{"formula": "Nb14VPt", "sg": "P4/mmm", "xc": "DFT-HSE06", "N(E) within ~0.4 eV of E_F [states/eV per atom]": 0.892}
{"formula": "Ti3CrAl2C2", "sg": "P3m1", "case": "substitutional zirconium impurity at the titanium site (site 3 of 3), 1 out of 12", "xc": "r2SCAN+SOC", "N(E) within ~0.4 eV of E_F [states/eV per atom]": 0.468}
{"formula": "MoIr2Rh", "sg": "Cmcm", "case": "Cu substituting for Rh, 1 in 8", "xc": "TM", "N(E) within ~0.4 eV of E_F [states/eV per atom]": 0.715}
{"formula": "ScZr3N", "sg": "Pm-3m", "case": "neutral scandium vacancy defect, supercell size: 35 atoms", "xc": "r2SCAN+rVV10+SOC", "N(E) within ~0.4 eV of E_F [states/eV per atom]": 0.826}
{"formula": "Ca2Mg3Au2Ga", "sg": "Cm", "case": "neutral magnesium vacancy defect (next to 3 Au, 5 Ca and 4 Mg), supercell size: 48 atoms", "xc": "DFT-HSE06", "N(E) within ~0.4 eV of E_F [states/eV per atom]": 0.407}
{"formula": "Ca3LaPd4", "sg": "P4/mmm", "case": "Y substituting for Ca (next to 6 Ca and 8 Pd), 1 in 12", "xc": "rev-vdW-DF2", "N(E) within ~0.4 eV of E_F [states/eV per atom]": 0.411}
{"formula": "Au5Sn", "sg": "R32", "xc": "DFT (LDA)", "N(E) within ~0.4 eV of E_F [states/eV per atom]": 0.277}
{"formula": "Y6PtIn2", "sg": "P-62m", "case": "Pb substituting for In, 1 in 6", "xc": "r2SCAN+SOC", "N(E) within ~0.4 eV of E_F [states/eV per atom]": 1.200}
{"formula": "Ca2AgAl7", "sg": "C222", "xc": "DFT-HSE06", "N(E) within ~0.4 eV of E_F [states/eV per atom]": 0.216}
{"formula": "MgMn2Rh3", "sg": "P4/mmm", "xc": "DFT-PBEsol", "N(E) within ~0.4 eV of E_F [states/eV per atom]": 0.786, "spin polarization around the Fermi energy [%]": 67.24, "largest single-site spin moment (m_max) [μB]": 3.241}
{"formula": "Ni4AuZn3", "sg": "Pmma", "case": "neutral nickel antisite on the zinc site (site 3 of 3), supercell size: 32 atoms", "xc": "AM05", "N(E) within ~0.4 eV of E_F [states/eV per atom]": 0.787}
{"formula": "RuRhNi2Cu8", "sg": "I4/mmm", "xc": "WC", "N(E) within ~0.4 eV of E_F [states/eV per atom]": 0.894, "spin polarization around the Fermi energy [%]": -1.61, "largest single-site spin moment (m_max) [μB]": 0.558}
{"formula": "ScFeSi", "sg": "P4/nmm", "case": "neutral interstitial scandium, supercell size: 24 atoms", "xc": "DFT-r2SCAN", "N(E) within ~0.4 eV of E_F [states/eV per atom]": 0.669}
{"formula": "Sc3Co2Si3", "sg": "Cmcm", "case": "substitutional antimony impurity at the silicon site (next to 3 Co, 5 Sc and 1 Si), 1 out of 18", "xc": "v2-sregTM", "N(E) within ~0.4 eV of E_F [states/eV per atom]": 0.649}
{"formula": "Hf5Si3", "sg": "P63/mcm", "case": "Pb substituting for Si, 1 in 12", "xc": "DFT-HSE06", "N(E) within ~0.4 eV of E_F [states/eV per atom]": 0.373}
{"formula": "LaTi3O7", "sg": "P2_1/m", "case": "substitutional chlorine impurity at the oxygen site (site 5 of 7), 1 out of 28", "xc": "WC", "N(E) within ~0.4 eV of E_F [states/eV per atom]": 0.408}
{"formula": "MoCuAl2", "sg": "Cmmm", "case": "neutral aluminum antisite on the molybdenum site, supercell size: 32 atoms", "xc": "r2SCAN+rVV10", "N(E) within ~0.4 eV of E_F [states/eV per atom]": 0.361}
{"formula": "W5MoAl2", "sg": "P-4m2", "case": "neutral Al vacancy, 32-atom cell", "xc": "DFT-PBEsol", "N(E) within ~0.4 eV of E_F [states/eV per atom]": 0.372}
{"formula": "Hf3SnSe6Te2", "sg": "Cm", "xc": "rVV10", "N(E) within ~0.4 eV of E_F [states/eV per atom]": 0.317}
{"formula": "Sc4Ag2ZnAl", "sg": "R-3m", "case": "neutral silver vacancy defect, supercell size: 32 atoms", "xc": "DFT (LDA)", "N(E) within ~0.4 eV of E_F [states/eV per atom]": 1.012}
{"formula": "MgPt4Zn2Ge", "sg": "P4/mmm", "xc": "r2SCAN+SOC", "N(E) within ~0.4 eV of E_F [states/eV per atom]": 0.268}
{"formula": "AgCu3Al2", "sg": "P3m1", "case": "neutral Cu vacancy (site 3 of 3), 54-atom cell", "xc": "DFT-r2SCAN", "N(E) within ~0.4 eV of E_F [states/eV per atom]": 0.286}
{"formula": "Ag8Cu", "sg": "P-3m1", "case": "neutral Cu-on-Ag antisite (site 4 of 4), 36-atom cell", "xc": "DFT-r2SCAN", "N(E) within ~0.4 eV of E_F [states/eV per atom]": 0.255}
{"formula": "SrCaMg2Zn2Ge4", "sg": "C222", "xc": "OFR2", "N(E) within ~0.4 eV of E_F [states/eV per atom]": 0.314}